BLYP predicts that the (100) surface of WMo4 in C2/m (12.9 Å film) has a work function of 3.47 eV.
DFT (r2SCAN) predicts that the (001) surface of FeB-type YNi in Pnma (13.5 Å film) has a work function of 3.11 eV.
DFT (PBEsol) predicts that the Cl_Te defect in a sheet of copper monotelluride (CuTe) (doped with 12.5% chlorine) (remark: doubtful) has a work function of 4.61 eV.
rev-vdW-DF2 gives an atomically thin sheet of ScGe₂SbS₅ in P3m1, #156 (2L) (remark: doubtful) a work function of 6.70 eV.
vdW-DF2 predicts that the (11-20) surface of CuCrSe2 in R3m (3.7 Å film) has a work function of 5.09 eV.
DFT (PBEsol) predicts that a (111)-oriented slab of PdAu₃ (approximately 9 Å thick, with Cu on the outermost Au sites) has a work function of 4.75 eV.
DFT (r2SCAN) predicts that the (100) surface of MoSi2-type Zr2Pd in I4/mmm (5.0 Å film) (remark: doubtful: the cell's symmetry or starting geometry may have kept it from a lower structure) has a work function of 3.62 eV.
DFT (r2SCAN) gives TiIrSi₂ (0 1 0) in P2₁/m, #11 (4.0 Å slab) a work function of 4.92 eV.
DFT (PBEsol) predicts that a (101̄0)-oriented slab of diniobium carbide (Nb₂C) (approximately 8 Å thick, with Mo on the outermost Nb sites) has a work function of 3.80 eV.
DFT (PBE) gives AgPb (1 1 0) in Pm3̄m, #221 (7.8 Å slab) a work function of 4.10 eV.
DFT (PBEsol) gives CoFe (1 0 0) in Cmmm, #65 (8.3 Å slab) a work function of 4.19 eV.
DFT (PBEsol) predicts that NiAgCu₂ (0 1 0) in P2₁/m, #11 (7.9 Å slab) has a work function of 4.46 eV.
DFT (PBE) predicts that L10 NiPd (1 1 0) (9.6 Å slab) has a work function of 4.97 eV.
DFT (LDA) gives the V_W⁰ defect in a sheet of tungsten ditelluride (WTe₂) (36-atom host supercell) a work function of 4.43 eV.
DFT (LDA) gives a (001) film of TiSi2 (about 8 Å thick) a work function of 3.98 eV.
DFT (LDA) predicts that the (11-20) surface of AuCuSn2 in P-3m1 (4.3 Å film) has a work function of 4.55 eV.